Calculated properties

Calculations on perovskite BaTiO3:Zr (6 Zr_Ti per 8 f.u.) (one quasi-random cell, stress-free, space group P4mm, pseudocubic axes a ≤ b ≤ c, single domain at 0 K and fixed strain) with r2SCAN+rVV10 with PBEsol's Born charges and ε∞ (remark: this method missed its lab check; the cell is polar, so this may be a frozen ferroelectric's response; its symmetry isn't settled) yield a lowest principal static permittivity of 40.7, a middle principal static permittivity of 108 and a highest principal static permittivity of 108.

With harmonic transition-state theory on RPBE//rev-vdW-DF2, we obtain for bond scission in adsorbed CH2CHC yielding CHCHC* + H* on the Si/Ti-terminated (131) plane of the C54 polymorph of TiSi2 (Miller indices for a < b < c) (remark: the barrier may be too low, as DFT didn't follow the whole path) a log10 of the forward rate constant in s⁻¹ (200 °C) of 1.3, a log10 of the forward rate constant in s⁻¹ (300 °C) of 3.2, a log10 of the forward rate constant in s⁻¹ (400 °C) of 4.6 and a log10 of the backward rate constant in s⁻¹ (300 °C, per site at unit coverages) of 6.1.

Calculations on an isolated pair of neutral Co and Au atoms (lowest electronic state found) with scalar-relativistic r2SCAN yield a highest occupied orbital energy (0.35 Å apart) of -4.87 eV, a highest occupied orbital energy (0.4 Å apart) of -5.09 eV, a highest occupied orbital energy (0.45 Å apart) of -5.16 eV, a highest occupied orbital energy (0.5 Å apart) of -5.18 eV, a highest occupied orbital energy (0.6 Å apart) of -5.62 eV and a highest occupied orbital energy (0.7 Å apart) of -5.02 eV.

With HSE06-D3(BJ)//r2SCAN+rVV10, we obtain for the reaction O-H* + MoOCl4 → O-MoCl4(OH)* (addition across a double bond) on SiO2(101) surface (α-cristobalite) bearing 4.9 OH/nm² as single silanols (1.63 nm² cell) (remark: not checked against measurements; a higher saddle may lie on the way) an activation barrier (from the adsorbed state) of 1.14 eV, a transition-state energy (relative to the separated reactants) of 0.14 eV, a reverse barrier of 0.50 eV and an overall barrier (largest rise from any state to a later one) of 1.14 eV.